Calculated properties

methylated a-SiO₂ (SiOCH model) with 2.8 Si-CH₃ and 1.4 OH per nm², acetone adsorbed, surface cell area 1.45 nm² by r2SCAN+rVV10 (remark: one patch of a glass that a learned potential made; the slab may have a lower form) → change in the surface-normal dipole moment per cell on adsorption, positive if its positive end is on the vacuum side 0.10 e Å, ZPVE contribution to the adsorption energy 0.06 eV, adsorption entropy from harmonic vibrational frequencies at 250 °C and 1 bar -164 J/(mol K)
Si(100)-2×1:H, with a single H on every dimer atom, SiH3(NSi2H6) adsorbed, surface cell area 1.18 nm² by rev-vdW-DF2//r2SCAN+rVV10 (remark: not checked against measurements) → molecular E_ads, negative for exothermic adsorption -0.44 eV
rearranged form of bare monoclinic HfO2(001), recoil ejection of O from the surface, individual trajectory of oxygen recoiling perpendicularly outward from the very top of the slab, initial kinetic energy 10.43 eV, 2 O–Hf bonds to the surface, 0 K, 1.06 nm² cell by r2SCAN molecular dynamics → O kinetic energy perpendicular to the surface at 4.94 fs 8.58 eV, O kinetic energy perpendicular to the surface at 10.77 fs 5.26 eV, O kinetic energy perpendicular to the surface at 17.06 fs 3.15 eV, O kinetic energy perpendicular to the surface at 26.51 fs 2.07 eV, O kinetic energy perpendicular to the surface at 38.19 fs 1.32 eV, O kinetic energy perpendicular to the surface at 52.41 fs 0.90 eV
acid hydrolysis of the Ga–P bond in the GaP cluster model Ga(OH)₂(H₂O)-PH₂ by aqueous H₃O⁺, with 2 extra water molecules treated explicitly, 1 mol L⁻¹ etchant, via hydrolysis by ωB97M-V/SMD//B3LYP-D4 (remark: this method missed its lab check; a structure keeps a stray imaginary mode; includes the metal's uptake of water; the metal may hold too few waters) → electronic energy of the intermediate relative to the separated reactants (with the bond whole and no new group other than water on the metal) -55.2 kJ/mol
organosilicate glass (SiCOH) with two methyl groups to three Si (modelled as Si27C18O45H54), reaction Si-CH3 + NH3 → Si-NH2 + CH4 of one molecule with one Si-CH3 bond, at one 1.83 Å bond picked for a low transition state, with the attacked Si bonded to 3 O and 1 C, and the leaving C to 3 H and 1 Si at angles of 110°, 110° and 112° to the bond, in the product by r2SCAN+rVV10 (remark: the glass is a bond-switching model) → Bader charge on Si at the site of attack 3.23 e, Bader charge of the molecule-derived N -1.66 e
the gas-phase dissociative electron attachment e⁻ + BMeF → BMe + F⁻ by CCSD(T)//ωB97X-D3(BJ) (remark: not checked against measurements) → 0 K thermochemical limit for the reaction 2.51 eV
[Zr(NO₂)(OH)₃(H₂O)₂]⁰(aq), distorted octahedral, singlet, ligand bound by 1 O; ligand, in any protonation state: nitrite by ωB97M-V/SMD//B3LYP-D4 with no outer waters → Zr–O(ligand) Wiberg bond index 0.36, lowest Zr–OH Wiberg bond index 0.86, maximum Zr–OH Wiberg bond index 0.90, WBI_min(Zr–OH2) 0.28, highest Wiberg bond index (WBI) between Zr and a coordinated water molecule 0.33
clean (100) surface of TiN, MoO2Cl2 adsorbed on a full inhibitor layer of pivalic acid (bound by tBuCOOH → C5H9O2* + ½ H2; 3.9 per nm²), surface cell area 1.78 nm² by r2SCAN+rVV10 (remark: the adsorbed precursor is ionized, so this holds only at about one per cell; the reference layer relaxed to a lower form) → minimum interatomic distance between Mo of the adsorbed molecule and H of the inhibitor layer 3.19 Å, height of the precursor Mo atom above the topmost heavy atom of the undisturbed layer 2.7 Å, net molecular charge in the adsorbed state (Bader partitioning) -0.41 e
O atom elimination from VOCl upon gas-phase electron capture to leave the VCl⁻ anion by B2GP-PLYP-D3(BJ)//ωB97X-D3(BJ) (remark: not checked against measurements) → 0 K thermochemical limit for the reaction 5.55 eV
amorphous InGaZnO4 of low density (4.75 g/cm³), O atom (bonded to 2 In, 1 Ga and 1 Zn; 3.60 Å from the defect) at interstitial H (charge +1; as a hydroxyl; nearest metals Zn at 2.5 Å, Ga at 2.6 Å, Zn at 2.6 Å, In at 2.6 Å and In at 2.8 Å) by r2SCAN (remark: not checked against measurements; a learned potential made the glass; without the cell's charged background, about 0.2 eV higher per unit of positive charge; with the core hole its sign may differ) → initial-state O 1s core-level binding energy shift relative to the O average in the defect-free film 0.31 eV, initial-state O 1s core-level binding energy shift relative to the same atom in the defect-free structure 0.35 eV
CH₂NH₂* dissociation to CH₂NH* + H* at the (110) surface of tungsten by non-spin-polarized r2SCAN+rVV10//rev-vdW-DF2 in VASP (remark: the same calculation in rev-vdW-DF2 missed its lab check; these minima needn't be the lowest) → forward reaction barrier relative to the local minimum directly before the TS 0.937 eV, reverse barrier from the local minimum just after the transition state 1.730 eV
amorphous Si3N4 with 4.3 NH2 and 4.3 NH per nm², inhibitor layer of hexafluoroacetylacetone (enol) (bound by Hhfac + NH2* → C5HO2F6* + NH3), 1.16 nm² cell by r2SCAN+rVV10 (remark: this method missed its lab check on layers' densities and losses; one patch of a glass that a learned potential made; the slab has a lower form) → areal density at saturation (limit: no sites left, or further molecules bound more than 0.5 eV less strongly than the first) 1.7 molecules per nm²